First-principles data

Within r2SCAN+rVV10, monolayer TiS3 on Sc(10-10) (remark: the sheet didn't stay whole) is found to have an unrelaxed work of separation W_sep of 4.44 J m-2, a contact work function of 3.72 eV and a vacuum level shift on adding the 2D layer of 1.15 eV. Within r2SCAN+rVV10, the NbC(100)/WSSe monolayer (S side down) junction is found to have an unrelaxed work of separation W_sep of 0.665 J m-2, an interfacial spacing of 2.98 Å, a contact work function of 3.74 eV and a vacuum level shift on adding the 2D layer of -0.191 eV.